First-principles data

crystal & symmetry & theory & remark & result \\
\hline
Hf$_{4}$RhRu$_{3}$ & I4/mmm & r²SCAN & - & imaginary part of the interband dielectric function at 0.5 eV 74; imaginary part of the interband dielectric function at 0.75 eV 31; imaginary part of the interband dielectric function at 1 eV 26; imaginary part of the interband dielectric function at 1.25 eV 20; imaginary part of the interband dielectric function at 1.5 eV 19; imaginary part of the interband dielectric function at 2 eV 17 \\
KNaNdTaO5 & P4/nmm & GW (G₀W₀@r2SCAN) & 4f levels left out & theoretical E$_{g}$ 5.76 eV \\
INpO & P4/nmm & HSE & - & theoretical smallest direct gap 2.94 eV \\
AuPt$_{2}$Sc$_{2}$ & P4/mbm & r²SCAN & - & reflectivity (450 nm) 46 %; reflectivity (550 nm) 49 %; reflectivity (633 nm) 56 %; reflectivity (650 nm) 56 % \\
H$_{7}$N$_{2}$O$_{4}$PZn & P2$_{1}$/c & r2SCAN+rVV10 & - & hole effective mass along a 5.8 m_e; hole effective mass along b 36 m_e; c-axis hole mass m$_{h}$,c 45 m_e \\
Cs3Tl3VBr8 & R-3m & r2SCAN+U+rVV10 & - & convex hull distance ΔE$_{hull}$ 89 meV atom⁻¹; calculated density 4.55 g/cm^3; energy of formation including the spin-orbit interaction -1.345 eV per atom \\
Fe$_{4}$Ni$_{7}$Zn & P$\bar{1}$ & r²SCAN & - & zinc site moment -0.04 μ_B \\
PaRb$_{2}$Te$_{4}$Tl & P2/m & r2SCAN+rVV10 & - & convex hull distance ΔE$_{hull}$ 1 meV atom⁻¹; cohesion energy 3.63 eV per atom; calculated density 5.85 g/cm^3; energy of formation including the spin-orbit interaction -1.016 eV per atom \\
AlAuN$_{2}$Zr$_{4}$ & P$\bar{6}$m2 & r²SCAN & - & E$_{f}$ -1.20 eV per atom \\
AgAu$_{2}$La & Pmmn & r²SCAN & - & unscreened Drude plasma energy 4.17 eV; lowest unscreened intraband plasma energy over electric-field directions 3.13 eV; lowest plasmon excitation energy 10.81 eV; localised surface plasmon Q factor (−ε$_{1}$/ε$_{2}$) for 633 nm light 0.35; solar energy absorption of an opaque layer 40 %; visible light transmittance of a 10 nm film 32 % \\
Ga$_{2}$Rh$_{2}$Y & I4/mmm & r²SCAN & - & gallium 4p occupation number per atom 2.3; band center ε_4p − E$_{F}$ of occupied Ga states -2.97 eV \\
CoLa$_{3}$ & Pnma & r²SCAN & - & saturation magnetisation μ_0M_s 0.044 T; electron spin polarisation at ε$_{F}$ 25 % \\